Crystal & Symmetry & System & Theory & Remark & Result & lab value \\
\hline
Rh$_2$PrSi$_2$ & I4/mmm & (103) surface plane & r²SCAN & - & specific surface energy 1.54 J/m² & - \\
GeTi$_{2}$(1 1 1) slab & Pnma, orthorhombic & - & r²SCAN & - & specific surface energy 1.96 J/m² & - \\
thortveitite-type As$_{2}$Mg$_{2}$O$_{7}$ & - & - & r²SCAN+U & - & calculated density 3.97 g/cc; decomposition energy (negative if stable) -3 meV per atom & density = 3.982 g/cm³ (thortveitite type, directly measured density) \\
Ba$_{2}$LiO$_{4}$Sc & P4/mmm, tetragonal & - & r²SCAN+U & - & magnetic moment 0.00 μB per atom & - \\
Ba$_{4}$HfO$_{6}$ & R-3c, rhombohedral & site: Ba1 & r²SCAN+U ΔSCF, scaled to measurement & - & estimated lowest 4f→5d absorption energy of Ce³⁺ 2.27 eV & - \\
BaNi$_{2}$Zn$_{9}$ & I4$_{1}$/amd, tetragonal & - & r²SCAN+rVV10 & - & rigidity modulus 35 GPa; Young's modulus (Y) 92 GPa & - \\
Be$_{4}$Ti(1 0 2) slab & I4/mmm, tetragonal & - & r²SCAN & perhaps lowered by a distortion & specific surface energy 2.50 J/m² & - \\
AlCdSbSe & R3m, rhombohedral & - & r²SCAN & - & calculated density 4.88 g/cc; decomposition energy (negative if stable) -26 meV per atom; energy of cohesion 2.98 eV/atom & - \\